Simulation summary

YSc₂SbTe₃ in P2₁/m by r2SCAN+rVV10 → modulus of rigidity 26 GPa, elastic modulus (E) 66 GPa
Rh₄GaSi₃ in R3 by DFT (r2SCAN) → modulus of rigidity 77 GPa, elastic modulus (E) 205 GPa
Sc₅AsSe₅ in C2/m by r2SCAN+rVV10 → modulus of rigidity 52 GPa, elastic modulus (E) 128 GPa
V₃SiC in Cmcm by DFT (r2SCAN) → modulus of rigidity 125 GPa, elastic modulus (E) 318 GPa
Cu₃VTe₂Se₂ in Cmm2 by r2SCAN+rVV10 → modulus of rigidity 24 GPa, elastic modulus (E) 59 GPa
L12 Pd₃Sn by r2SCAN+rVV10 → modulus of rigidity 66 GPa, elastic modulus (E) 175 GPa
ordered Hg₀.₂₅Zn₀.₇₅Se in I-42m by r2SCAN+rVV10 → modulus of rigidity 24 GPa, elastic modulus (E) 65 GPa
Co₈MnRh₁₅S₃₂ in R-3m by DFT (r2SCAN) → modulus of rigidity 47 GPa, elastic modulus (E) 123 GPa